First-principles data

Within r²SCAN+rVV10, ZnAl2O(BO3)2 [R32] is found to have an effective mass of electrons of 0.53 m_0.